crystal, space group, case, method, remark, result
diamond cubic silicon, Fd-3m, "Fᵢ-Au_Si pair, spin magnetic moments of 0 and 1 μB in charge states +2 and +1, respectively", r2SCAN, "it has rearranged away from the named sites; one charge would lose its carrier to a band; such barriers missed their lab check, and real ones can be far lower", "Marcus barrier for electron capture in charge state +2 2.14 eV; height of the crossing point above the initial-state minimum in the configuration coordinate diagram, hole capture at q = +1 0.05 eV; ΔEb for h⁺ capture (Marcus), initial charge state +1 0.05 eV"
monoclinic gallium(III) oxide, -, "As_O, O site surrounded by 3 Ga atoms averaging 1.91 Å away, m_tot(q = +3) = 0 μB, m_tot(q = +2) = 1 μB, q = +3 not in its ground-state configuration", DD-r2SCAN, "it has rearranged away from the named sites; a lower electronic state was found; one charge is never the lowest (negative U); the carrier changes its orbital on the way; such barriers missed their lab check, and real ones can be far lower", Marcus barrier for electron capture in charge state +3 0.01 eV
monoclinic hafnia, P2₁/c, "Rhᵢ, spin magnetic moments of 1 and 0 μB in charge states 0 and -1, respectively", HISS, "one charge is never the lowest (negative U); a lower electronic state was found; one vibration describes it poorly; the host also self-traps holes; such barriers missed their lab check, and real ones can be far lower", "ΔEb for h⁺ capture (Marcus), initial charge state -1 1.56 eV"
quartz (silicon dioxide), P3₂21, "S_O, spin magnetic moments of 0 and 1 μB in charge states +2 and +1, respectively", HISS, "it has rearranged away from the named sites; the same atoms are lower as another defect; a lower electronic state was found; one vibration describes it poorly; such barriers missed their lab check, and real ones can be far lower", "Marcus barrier for electron capture in charge state +2 2.00 eV; height of the crossing point above the initial-state minimum in the configuration coordinate diagram, hole capture at q = +1 0.77 eV; ΔEb for h⁺ capture (Marcus), initial charge state +1 0.51 eV"